Calculated properties

We ran DFT-r2SCAN on Al₂Au₄Y₃ in Amm2, #38 and found that its width of hyperbolic range is 0.00 eV and its mean interband ε2 from 800 to 2500 nm is 31.